Computed values

We ran GGA-PBEsol on YScNb2Si2 (yttrium scandium niobium silicide) (space group #46) and found that its volume is 19 Å³ per atom.
When Ca3Hg2AsP3 (space group Cm) is calculated with r²SCAN, the enthalpy of formation is -0.8 eV per atom.
When Co2PtNi (space group P4/mmm) (-0.8% biaxial strain in the (001) plane) is calculated with PET-OMat-S (machine-learned potential), the volume is 12 Å³ per atom.
When Li3PSe4 (space group Pmn21) (-0.8% biaxial strain in the (010) plane) is calculated with PET-MAD-S 1.6+D3(BJ) (machine-learned potential), the volume is 22 Å³ per atom.
When Lu2 O5 Se1 (space group #39) (lattice parameters set to Bi2SeO5 values) is calculated with HSE06+D3(BJ), the calculated Eg (direct) is 5.522 eV.
We ran rev-vdW-DF2 on Ge2 S1 Se2 Sn2 Te1 (space group #8) and found that its average first-shell bond length around the Ge site is 2.777 Å.
When Ba2Sc2O5 (barium scandium oxide) (space group #12) is calculated with HSE, the calculated band gap is 5.2 eV.
When ordered Ti5Se0.5S3.5 (space group #1) (lattice parameters set to Pt10SeS7 values) is calculated with r²SCAN, the mean NN distance is 2.446 Å and the mean distance d_avg of the 6 nearest atoms from the Ti site is 2.615 Å.
When Ag3Cu2NiIn2 intermetallic (space group #160) (at 5 GPa) is calculated with GGA-PBEsol, the volume is 15 Å³ per atom.
We ran HSE on Ba2CaTaSe6 (barium calcium tantalum selenide) (space group #12) and found that its calculated band gap is 0.0 eV.
When Ti2Nb2Cu3 intermetallic (space group #156) is calculated with HISS, the calculated band gap is 0.0 eV.
We ran SCAN on HfCoNiSi3 (hafnium cobalt nickel silicide) (space group #160) and found that its calculated band gap is 0.0 eV.